gas-phase reaction GeH2(NMe2)2 → GeH2(NMe2) + NMe2 by CCSD(T)//PBE0-D3(BJ) (remark: not checked against measurements) -> bond dissociation energy at 298 K (as an enthalpy) 302.7 kJ mol⁻¹
the reaction Ru(C2H5)Cp(CO)2* → Ru(CH3CH)Cp(CO)2* + H* on Ru(0001) precovered with 7.5 H per nm², 1.59 nm² cell by harmonic transition-state theory on optB88-vdW//rev-vdW-DF2 (remark: the same calculation in rev-vdW-DF2 missed its lab check on clean surfaces' barriers; may be too fast, as any rise to the separated fragments isn't counted) -> 200 °C forward rate constant, log10(k/s⁻¹) 11.2, 300 °C forward rate constant, log10(k/s⁻¹) 11.5, 400 °C forward rate constant, log10(k/s⁻¹) 11.8, log10 of the reactive sticking coefficient at 300 °C, neglecting site blocking by the layer 0.0
O vacancy plus 2 extra F atoms near the interface between (001)-oriented bixbyite In2O3 and an amorphous Al2O3 overlayer, 4.7 Å into the bixbyite In2O3 from interface 1 by HISS (remark: one site in one model; not checked against measurements) -> energy change on passivation, with atoms drawn from or returned to molecular F2 and the Fermi energy at the bandgap center of bixbyite-phase In2O3 (negative if energy is released) -5.41 eV, passivation reaction energy (negative if exothermic) from 2 HF, releasing H2 (Fermi level at mid-gap of bixbyite In2O3) 0.67 eV
4H-SiC (P63mc), Co_C, 4H polytype, quasi-cubic (k) C site, charge -1, Co relaxed off the site, like an interstitial beside a vacancy, no free-carrier scattering, 1e20 defects/cm³, averaged over directions by r2SCAN + T-matrix and Boltzmann transport (remark: this method missed its lab check on dopants that give free carriers; the defect's scattering is probably a little low) -> lattice thermal conductivity (T = 300 K, boundary mean free path Λb = 20 nm) 21.0 W m-1 K-1, lattice thermal conductivity (T = 300 K, boundary mean free path Λb = 100 nm) 38.6 W m-1 K-1, lattice thermal conductivity (T = 300 K, boundary mean free path Λb = 1000 nm) 64.2 W m-1 K-1
β-Si3N4(0001) with 6.0 NH2 and 6.0 NH per nm², band of the C-H stretch of CH2 bonded to C and N (the lower in wavenumber of 2 such; 4 modes per cell) at the reacting site after the step N-H* + Hf(NEtMe)4 → N-Hf(NEtMe)3* + HNEtMe, 1.5 nm² cell by r2SCAN+rVV10 (remark: not checked against measurements; the product may have lower forms) -> integrated IR absorption intensity per cell, polarised along the surface normal 24 km/mol
KAg2 (P63/mmc), r2SCAN structure by r2SCAN+SOC + Boltzmann transport with a constant mean free path (remark: the same calculation in r2SCAN missed its lab check) -> ordinary RH at 295 K (H ∥ a, low-field limit, negative if electron-like) -0.897 ×10⁻¹⁰ m³/C, ordinary part of the weak-field Hall coefficient at 295 K for H//c (RH < 0 if electron-like) -4.48 ×10⁻¹⁰ m³/C, ordinary RH at 295 K (low-field limit, directional average, negative if electron-like) -2.09 ×10⁻¹⁰ m³/C
solute N at the coherent Rh(111)/Ru(0001) heterointerface, one solute atom per 0.75 nm², matched at 1:1 surface cells, rotated by 0°, Ru strained by -0.6% and -0.6% by PBEsol (remark: not checked against measurements; an idealized interface, with no sites tried inside the Ru) -> min E_seg vs. interstitial solute in bulk Rh (E_seg < 0: segregation favored) -0.12 eV
pair of neutral Au and Hg atoms in vacuum, lowest electronic state found, head-on collision, by centre-of-mass energy by scalar-relativistic MP2 (remark: not checked against measurements) -> closest-approach distance at 1 eV 2.156 Å, closest-approach distance at 3 eV 2.025 Å, closest-approach distance at 10 eV 1.819 Å, closest-approach distance at 30 eV 1.591 Å, closest-approach distance at 100 eV 1.312 Å, closest-approach distance at 300 eV 1.055 Å